First-principles data

Calculations on In2SeS (Imm2) with mTASK yield a hole mass (harmonic mean over directions) of 0.424 m_e. Calculations on ordered AlP$_{0.5}$Sb$_{0.5}$ (Fdd2, #43) with HSE06 hybrid DFT yield a hole mass (harmonic mean over directions) of 0.331 m_e. With DFT-LDA, we obtain for Tl2MnSnBr6 (R-3) a hole mass (harmonic mean over directions) of 0.428 m_e, a largest spin moment on one atom of 4.172 μB, a magnetocrystalline anisotropy (positive for an easy axis) of -0.008 meV/atom, a magnetocrystalline anisotropy per volume (positive for an easy axis) of -0.038 MJ/m³ and an orbital moment of the most magnetic element of 0.023 μB. Calculations on palmierite-type strontium orthovanadate with HSE06 hybrid DFT (remark: doubtful) yield a hole mass (harmonic mean over directions) of 2.068 m_e. Calculations on a two-dimensional crystal of LaH$_{2}$I (P$\bar{3}$m1, #164) (2 layers) with MS-PBEl yield a hole mass (harmonic mean over directions) of 2.623 m_e. Calculations on Mg2Hg2SeS3 (Pm) with mBEEF (remark: doubtful) yield a hole mass (harmonic mean over directions) of 0.701 m_e. Calculations on Mg$_{3}$BeC$_{4}$N$_{8}$ (I222, #23) with DFT (PBEsol) (remark: doubtful) yield a hole mass (harmonic mean over directions) of 1.389 m_e. Calculations on Cs$_{3}$TlGa$_{2}$O$_{6}$ (cesium thallium gallium oxide) (C2/m, #12) with DFT (PBEsol) (remark: doubtful) yield a hole mass (harmonic mean over directions) of 0.742 m_e. With r2SCAN meta-GGA, we obtain for ordered Cd$_{0.25}$Zn$_{0.75}$Se$_{0.75}$Te$_{0.25}$ (P3m1, #156) a hole mass (harmonic mean over directions) of 0.279 m_e. Calculations on PbCdSTe (R3m, #160) with r2SCAN meta-GGA yield a hole mass (harmonic mean over directions) of 0.465 m_e. Calculations on LiAgAl$_{2}$Se$_{4}$ (lithium silver aluminum selenide) (I$\bar{4}$, #82) with vdW-DF-cx yield a hole mass (harmonic mean over directions) of 1.409 m_e, a shear modulus (Hill average) of 15.42 GPa, a Young's modulus (Hill average) of 41.72 GPa, an elastic constant C11 of 61.80 GPa, an elastic constant C12 of 38.14 GPa and an elastic constant C13 of 41.89 GPa. Calculations on SbTeSe (C2/m, #12) with HSE12s (remark: doubtful) yield a hole mass (harmonic mean over directions) of 0.356 m_e.